Calculated properties

PBEsol gives Si: silicon with 2 Pd and 1 H added, in charge state −1, structure 9f990c an energy from the start of -0.11 eV.